First-principles data

| formula | system | theory | remark | result |
|---|---|---|---|---|
| bilayer of a-Al2O3 on top of a-InGaZnO4 | added F atom (bonded to 1 Al at 1.73 Å and 1 In at 2.30 Å with an angle of 117°; 2.3 Å into the amorphous Al2O3 from the interface) at an O vacancy with added F (charge +1; 2.3 Å into the amorphous Al2O3 from the interface) in a stack | HSE06 ΔSCF | atoms' shifts narrowly missed their lab check; one small model of the interface | core-level F 1s binding energy (on a scale that puts the mean O 1s line of the amorphous Al2O3 at 531 eV, calibrated to one measured line of each element) 686.00 eV |
| hydroxylated (-111) surface of monoclinic HfO2 with 2.3 terminal and 2.3 bridging OH groups per nm² | F atom (bonded to C, and to Hf of the surface) of intact adsorbed CF2, adsorbed at an areal density of 0.76/nm² | PBEsol ΔSCF on r²SCAN+rVV10 geometries | its lab check passed, but had no case like this; at best metastable, as a reacted form is lower; a bond of the surface opens | F 1s binding energy (referenced to the vacuum level of the adsorbate-free surface, calibrated to one measured line) 690.93 eV |
| SiO2(101) (α-cristobalite, OSiMe3: 2.4 nm⁻², OH: 2.4 nm⁻²) | F atom (in F2Si; bonded to Si; one of 2 alike) of reacted SiF2 (turned into CH3F2Si (with CH3 from the slab, on Si)), adsorbed at an areal density of 0.61/nm² | HSE06 ΔSCF on r²SCAN+rVV10 geometries | its lab check passed, but had no case like this; one of several forms of this termination; other products may be lower | F 1s binding energy (referenced to the vacuum level of the adsorbate-free surface, calibrated to one measured line) 691.27 eV |
| clean (100) surface of MgO | F atom (in C5HF6O2; bonded to C; one of 6 alike) of reacted hexafluoroacetylacetone (enol) (split into C5HF6O2 (on Mg) and H (on O)), adsorbed at an areal density of 0.71/nm² | PBEsol ΔSCF on r²SCAN+rVV10 geometries | its lab check passed, but had no case like this; other products may be lower | F 1s binding energy (referenced to the vacuum level of the adsorbate-free surface, calibrated to one measured line) 692.93 eV |
| bare In0.5Ga0.5As(110) | F atom (bonded to Ga of the surface) of reacted XeF2 (split into Xe (with no bond to the surface), F (on Ga) and F (on As)), coverage 0.69 per nm² | HSE06 ΔSCF on r²SCAN+rVV10 geometries | its lab check passed, but had no case like this; the alloy is an ordered stand-in; other products may be lower | F 1s binding energy (referenced to the vacuum level of the adsorbate-free surface, calibrated to one measured line) 687.94 eV |
| bare Co(0001) | F atom (bonded to W, and to Co of the surface; F-W 1.99 Å, F-surface Co 2.09 Å; one of 2 alike) of intact adsorbed WF6, coverage 1.19 per nm² | RPBE ΔSCF on r²SCAN+rVV10 geometries | its lab check passed, but had no case like this; partly dissociated, with a bond stretched by over 18% | F 1s BE (vs. EF, one-point calibration to experiment) 684.00 eV |
| bare Al(111) | F atom (bonded to Mo; F-Mo 1.85 Å) of intact adsorbed MoF6, coverage 0.91 per nm² | RPBE ΔSCF on r²SCAN+rVV10 geometries | its lab check passed, but had no case like this; at best metastable, as a reacted form is lower | F 1s BE (vs. EF, one-point calibration to experiment) 683.97 eV |
| hydroxylated wurtzite-phase ZnO(10-10) carrying 3.0 terminal and 3.0 bridging OH with 3.0 co-adsorbed H2O per nm² | F atom (in F5W; bonded to W; accepting an H bond from O; one of 4 alike) of the adsorbed product of the step O-H* + WF6 → O-WF5* + HF, adsorbed at an areal density of 0.75/nm² | PBEsol ΔSCF on r²SCAN+rVV10 geometries | its lab check passed, but had no case like this; the product may have lower forms; less sure, as electrons probably drifted into a level that the hole pulls down | F 1s binding energy (referenced to the vacuum level of the adsorbate-free surface, calibrated to one measured line) 690.61 eV |
| a-InGaZnO4 functionalized with OH at 6.9 groups/nm² | F atom (in F4HMoO; bonded to Mo; accepting an H bond from O; one of 4 alike) of the adsorbed product of the step O-MoF5* + H2O → O-MoF4(OH)* + HF (earlier: MoF6 binds at O-H and loses F as HF), adsorbed at an areal density of 0.86/nm² | PBEsol ΔSCF on r²SCAN+rVV10 geometries | its lab check passed, but had no case like this; one small patch, and a learned potential made the glass; the surface is metastable, as it has a lower form; the product may have lower forms | F 1s binding energy (referenced to the vacuum level of the adsorbate-free surface, calibrated to one measured line) 689.42 eV |
| clean (111) surface of platinum | F atom (in F5W; bonded to W; F-W 1.87 Å) of the adsorbed product of the step WF6 → WF5* + F*, adsorbed at an areal density of 0.94/nm² | RPBE ΔSCF on r²SCAN+rVV10 geometries | its lab check passed, but had no case like this; the program warned about the relaxation's electronic state; the product may have lower forms; a charge-transfer final state, so the main line may lie higher | F 1s BE (vs. EF, one-point calibration to experiment) 683.58 eV |
| AlN(0001) with 0.75 F per top-layer Al atom | surface F atom (bonded to Al; 0.1 Å below the adsorbate-free surface's top heavy atom; one of 5 alike) beside intact adsorbed pyridine, adsorbed at an areal density of 1.00/nm² | r²SCAN ΔSCF on r²SCAN+rVV10 geometries | its lab check passed, but had no case like this; the slab has an unscreened polarization field; the slab's own field lowers the top's lines by roughly 0.55 eV against the substrate's; a bond of the surface opens | F 1s binding energy (referenced to the vacuum level of the adsorbate-free surface, calibrated to one measured line) 690.22 eV |
| bare α-Al2O3(0001) | F atom (in F3S; bonded to S; F-S 1.60 Å) of reacted SF4 (split into F3S (on O) and F (on Al)), coverage 0.73 per nm² | HSE06 ΔSCF on r²SCAN+rVV10 geometries | its lab check passed, but had no case like this; other products may be lower | F 1s binding energy (referenced to the vacuum level of the adsorbate-free surface, calibrated to one measured line) 692.07 eV |
| pristine (010) facet of Pnma NiSi (smallest lattice constant b) | F atom (in F4Ta; bonded to Ta, and to Si of the surface) of reacted TaF5 (split into F4Ta (on Si) and F (on Si)), adsorbed at an areal density of 0.89/nm² | RPBE ΔSCF on r²SCAN+rVV10 geometries | its lab check passed, but had no case like this; the thin slab distorts; the surface is metastable, as it has a lower form; other products may be lower | F 1s BE (vs. EF, one-point calibration to experiment) 686.24 eV |
| clean (110) surface of tungsten | F atom (bonded to C; one of 3 alike) of intact adsorbed CF3COOH, adsorbed at an areal density of 0.88/nm² | RPBE ΔSCF on r²SCAN+rVV10 geometries | its lab check passed, but had no case like this | F 1s BE (vs. EF, one-point calibration to experiment) 687.69 eV |
| (100) surface of Si0.5Ge0.5 with each dimer capped by OH at silicon and H at germanium, the groups alternating sides along the row | F atom (bonded to Si of the surface; F-surface Si 1.59 Å) of reacted ClF3 (split into Cl (on Si) and 3 × F (on Si)), adsorbed at an areal density of 0.82/nm² | HSE06 ΔSCF on r²SCAN+rVV10 geometries | one random arrangement of the alloy; other products may be lower | F 1s binding energy (referenced to the vacuum level of the adsorbate-free surface, calibrated to one measured line) 690.77 eV |
| GeO2 on (001) germanium (model 2) | added F atom (bonded to 1 Ge at 1.73 Å; 2.5 Å into the amorphous GeO2 from the interface) at a Ge dangling bond (backed by two O and one Ge) with added F (charge 0; 1.7 Å into the amorphous GeO2 from the interface) in a stack | PBEsol ΔSCF on HSE06 geometries | atoms' shifts narrowly missed their lab check; one small model of the interface | Ge-VBM-referenced F 1s binding energy Eb with single-line calibration to experiment 684.57 eV |
| OH-covered β-Ga2O3(010) (terminal hydroxyl density 5.8 nm⁻², bridging hydroxyl density 5.8 nm⁻²) | F atom (in F5W; bonded to W; accepting an H bond from O; one of 4 alike) of the adsorbed product of the step O-H* + WF6 → O-WF5* + HF, adsorbed at an areal density of 0.73/nm² | r²SCAN ΔSCF on r²SCAN+rVV10 geometries | its lab check passed, but had no case like this; the product may have lower forms | F 1s binding energy (referenced to the vacuum level of the adsorbate-free surface, calibrated to one measured line) 691.03 eV |
| bare (0001) face of beta-Si3N4 | F atom (bonded to Si of the surface; F-surface Si 1.58 Å) of reacted SF6 (split into F2S (on N) and 4 × F (on Si)), adsorbed at an areal density of 0.67/nm² | r²SCAN ΔSCF on r²SCAN+rVV10 geometries | its lab check passed, but had no case like this; the surface is metastable, as it has a lower form; other products may be lower | F 1s binding energy (referenced to the vacuum level of the adsorbate-free surface, calibrated to one measured line) 691.26 eV |
| clean (110) surface of tantalum | F atom (bonded to 3 Ta of the surface; one of 2 alike) of reacted NF3 (split into N (on Ta) and 3 × F (on Ta)), adsorbed at an areal density of 0.81/nm² | PBEsol ΔSCF on r²SCAN+rVV10 geometries | its lab check passed, but had no case like this; other products may be lower | F 1s BE (vs. EF, one-point calibration to experiment) 685.76 eV |
| amorphous HfO2 sandwiched between Ti3AlC(001) electrodes | added F atom (bonded to 1 Al at 1.95 Å and 2 Hf at 2.28 to 2.30 Å; 1.8 Å into the amorphous HfO2 from the electrode's outer plane) at F on O's site (1.8 Å into the amorphous HfO2 from the electrode's outer plane) in a stack | r²SCAN ΔSCF | atoms' shifts narrowly missed their lab check; one small model of the interface; the stack's own moments are left out; the oxide's binding energies are probably too high | F 1s core-electron binding energy (CEBE) from the Fermi level, with one-line calibration to experiment 686.70 eV |
| clean (110) surface of InP | F atom (bonded to In of the surface) of reacted NF3 (split into N (on In and P), 2 × F (on P) and F (on In)), adsorbed at an areal density of 0.68/nm² | HSE06 ΔSCF on r²SCAN+rVV10 geometries | its lab check passed, but had no case like this; other products may be lower | F 1s binding energy (referenced to the vacuum level of the adsorbate-free surface, calibrated to one measured line) 687.55 eV |
| (2×2)-O/Ru(0001) (0.25 ML, hcp hollow) | F atom (bonded to C) of intact adsorbed CF, adsorbed at an areal density of 0.99/nm² | r²SCAN ΔSCF on r²SCAN+rVV10 geometries | its lab check passed, but had no case like this; at best metastable, as a reacted form is lower | F 1s BE (vs. EF, one-point calibration to experiment) 685.69 eV |
| bilayer of a-HfO2 on top of a-InGaZn4O7 | added F atom (bonded to 1 Hf at 2.11 Å and 1 Zn at 2.17 Å with an angle of 129°; 0.5 Å into the amorphous InGaZn4O7 from the interface) at an O vacancy with added 2 F (charge 0; 1.3 Å into the amorphous InGaZn4O7 from the interface) in a stack | r²SCAN ΔSCF on HSE06 geometries | atoms' shifts narrowly missed their lab check; one small model of the interface | XPS binding energy of F 1s from the valence-band edge of amorphous InGaZn4O7, with single-line calibration to experiment 683.38 eV |
| Ir(111)-(2×2)-O (θ = 1/4, fcc sites) | F atom (bonded to Si, and to Ir of the surface) of intact adsorbed SiMe3F, adsorbed at an areal density of 0.98/nm² | r²SCAN ΔSCF on r²SCAN+rVV10 geometries | its lab check passed, but had no case like this | F 1s BE (vs. EF, one-point calibration to experiment) 685.48 eV |
| HfO2/SiO2/Si(001) stack (model 2) | added F atom (bonded to 1 Si at 1.59 Å; 0.7 Å into the amorphous SiO2 from the Si/SiO2 interface at the channel's lower face) at a Si dangling bond (backed by two Si and one O) with added F (charge 0; at the Si/SiO2 interface at the channel's lower face) in a stack | PBEsol ΔSCF on HSE06 geometries | atoms' shifts narrowly missed their lab check; one small model of the interface | Si-VBM-referenced F 1s binding energy Eb with single-line calibration to experiment 685.63 eV |
| Si(111):H with a single H on every topmost Si atom | F atom (bonded to Ta; F-Ta 1.88 Å; one of 4 alike) of intact adsorbed TaF5, adsorbed at an areal density of 0.87/nm² | r²SCAN ΔSCF on r²SCAN+rVV10 geometries | its lab check passed, but had no case like this | F 1s binding energy (referenced to the vacuum level of the adsorbate-free surface, calibrated to one measured line) 690.52 eV |
| amorphous Al2O3 on (-201) β-Ga2O3 | added F atom (bonded to 3 Al at 1.77 to 1.95 Å; 0.5 Å into the amorphous Al2O3 from the interface) at an O vacancy with added 2 F (charge 0; 0.9 Å into the amorphous Al2O3 from the interface) in a stack | HSE06 ΔSCF | atoms' shifts narrowly missed their lab check; one small model of the interface; the glass has partly ordered | core-level F 1s binding energy (from the valence band maximum of β-Ga2O3, calibrated to one measured line) 683.75 eV |